CsKBe₂Cl₆ in C2/c | r2SCAN+rVV10 | occupation n_5p per Cs atom 6.0 | occupied Cs 5p band center relative to the valence band maximum -5.72 eV | occupation n_3p per K atom 6.0 | occupied K 3p band center relative to the valence band maximum -11.09 eV | occupation n_3p per Cl atom 5.5 | occupied Cl 3p band center relative to the valence band maximum -1.27 eV
Y₃Pd₄Zn₂ in C2/m | r²SCAN | occupation n_4d per Y atom 2.0 | DOS-weighted average of E − E_F over occupied Y 4d states -2.47 eV | occupation n_4d per Pd atom 9.4 | DOS-weighted average of E − E_F over occupied Pd 4d states -3.30 eV | occupation n_3d per Zn atom 10 | DOS-weighted average of E − E_F over occupied Zn 3d states -7.36 eV
Sr₄InBi in Pmmn | r²SCAN | occupation n_5s per In atom 1.6 | DOS-weighted average of E − E_F over occupied In 5s states -5.00 eV | occupation n_5p per In atom 3.8 | DOS-weighted average of E − E_F over occupied In 5p states -0.83 eV | occupation n_6s per Bi atom 1.9 | DOS-weighted average of E − E_F over occupied Bi 6s states -10.97 eV
HfTiCoIr in F-43m | r²SCAN | occupation n_5d per Hf atom 3.2 | DOS-weighted average of E − E_F over occupied Hf 5d states -3.28 eV | occupation n_3d per Ti atom 2.8 | DOS-weighted average of E − E_F over occupied Ti 3d states -2.51 eV | occupation n_3d per Co atom 7.8 | DOS-weighted average of E − E_F over occupied Co 3d states -2.66 eV
TlInRe₂O₈ in P3̄m1 | r²SCAN | occupation n_6s per Tl atom 1.9 | occupied Tl 6s band center relative to the valence band maximum -3.14 eV | occupation n_6p per Tl atom 0.4 | occupied Tl 6p band center relative to the valence band maximum -4.42 eV | occupation n_5s per In atom 1.9 | occupied In 5s band center relative to the valence band maximum -0.93 eV
Cu₂Au₄Zn₃ in C2/m | r²SCAN | occupation n_3d per Cu atom 9.8 | DOS-weighted average of E − E_F over occupied Cu 3d states -2.76 eV | occupation n_5d per Au atom 9.8 | DOS-weighted average of E − E_F over occupied Au 5d states -5.17 eV | occupation n_3d per Zn atom 10 | DOS-weighted average of E − E_F over occupied Zn 3d states -7.85 eV
RbTlHg2F8 in P2/m | r²SCAN | occupation n_4p per Rb atom 6.0 | occupied Rb 4p band center relative to the valence band maximum -6.78 eV | occupation n_6s per Tl atom 0.7 | occupied Tl 6s band center relative to the valence band maximum -5.03 eV | occupation n_6p per Tl atom 0.5 | occupied Tl 6p band center relative to the valence band maximum -2.97 eV
BiCoSe₂ in R3̄m | r²SCAN | occupation n_6s per Bi atom 1.9 | DOS-weighted average of E − E_F over occupied Bi 6s states -10.94 eV | occupation n_6p per Bi atom 2.8 | DOS-weighted average of E − E_F over occupied Bi 6p states -2.91 eV | occupation n_3d per Co atom 7.7 | DOS-weighted average of E − E_F over occupied Co 3d states -1.86 eV
Y₆PtBi₂ in P6̄2m | r2SCAN+rVV10 | occupation n_4d per Y atom 2.1 | DOS-weighted average of E − E_F over occupied Y 4d states -1.90 eV | occupation n_5d per Pt atom 8.9 | DOS-weighted average of E − E_F over occupied Pt 5d states -3.64 eV | occupation n_6s per Bi atom 1.6 | DOS-weighted average of E − E_F over occupied Bi 6s states -11.48 eV
La₂Cu₄AlSi₃ in P4̄m2 | r²SCAN | occupation n_3p per Al atom 2.3 | DOS-weighted average of E − E_F over occupied Al 3p states -3.43 eV | occupation n_3p per Si atom 3.2 | DOS-weighted average of E − E_F over occupied Si 3p states -2.99 eV
Na₂In₂(HPO₄)₄·H₂O in P1̄ | r²SCAN | occupation n_5s per In atom 0.5 | occupied In 5s band center relative to the valence band maximum -6.27 eV | occupation n_5p per In atom 0.8 | occupied In 5p band center relative to the valence band maximum -4.56 eV | occupation n_1s per H atom 0.4 | occupied H 1s band center relative to the valence band maximum -7.16 eV
C₁₇H₁₇NO₂S in P2₁ | r2SCAN+rVV10 | occupation n_2p per C atom 2.8 | occupied C 2p band center relative to the valence band maximum -4.85 eV | occupation n_1s per H atom 0.7 | occupied H 1s band center relative to the valence band maximum -5.63 eV | occupation n_2p per O atom 4.7 | occupied O 2p band center relative to the valence band maximum -3.56 eV
Ta₃Fe in P2₁/m | r²SCAN | occupation n_5d per Ta atom 4.0 | DOS-weighted average of E − E_F over occupied Ta 5d states -2.34 eV | occupation n_3d per Fe atom 6.9 | DOS-weighted average of E − E_F over occupied Fe 3d states -2.30 eV
Ca₃Zn₄Ge₄ in Immm | r²SCAN | occupation n_3d per Zn atom 10 | DOS-weighted average of E − E_F over occupied Zn 3d states -8.08 eV | occupation n_4s per Ge atom 1.7 | DOS-weighted average of E − E_F over occupied Ge 4s states -8.98 eV | occupation n_4p per Ge atom 4.0 | DOS-weighted average of E − E_F over occupied Ge 4p states -2.94 eV
Rb₂AuBrF₈ in Immm | r²SCAN | occupation n_2p per F atom 5.5 | occupied F 2p band center relative to the valence band maximum -3.01 eV
C₁₀H₁₃N₅O₄ in P2₁ | r2SCAN+rVV10 | occupation n_2p per C atom 2.4 | occupied C 2p band center relative to the valence band maximum -5.94 eV | occupation n_1s per H atom 0.6 | occupied H 1s band center relative to the valence band maximum -6.27 eV | occupation n_2p per O atom 4.7 | occupied O 2p band center relative to the valence band maximum -4.20 eV